RuRh2Zn [P4/mmm] was studied in PBEsol (remark: without LO-TO splitting), where its highest zone-center phonon equals 256 cm-1.

GaAl2P2As [Imm2] was studied in PBEsol on HSE06 bands with spin–orbit coupling, where its electron mobility at 300 K (mean over directions) equals 392.5 cm²/(V s) and its hole mobility at 300 K (mean over directions) equals 216.1 cm²/(V s).